* In2Ga5P7 in R3m, #160: PBEsol mh* (harmonic average over directions) 0.234 m_e
* GeSiC2 in P-4m2, #115, (001) in-plane biaxial strain of -1.5%: PBE mh* (harmonic average over directions) 0.411 m_e, strain energy Es 6.166 meV per atom, mean in-plane stress σ∥ (positive = tensile) -5.998 GPa
* half-Heusler ZrCoBi: PBE mh* (harmonic average over directions) 1.210 m_e
* SnSi5Ge6 in Pm, #6: GLLB-SC mh* (harmonic average over directions) 0.145 m_e
* Pb2CuTeO6 in I4/m, #87, +2% (001) biaxial strain, out-of-plane dimension fixed: PBEsol (remark: doubtful) mh* (harmonic average over directions) 1.118 m_e
* BaSrHfTiO6 in P4/nmm, #129: r2SCAN (remark: doubtful) mh* (harmonic average over directions) 1.300 m_e
* MgCdZnO3 in P3m1, -2% biaxial strain in the (11-20) plane: PBE+D3(BJ) (remark: doubtful) mh* (harmonic average over directions) 1.101 m_e
* Ba2InTaO6 in P4/mmm, #123: PBE (remark: doubtful) mh* (harmonic average over directions) 0.624 m_e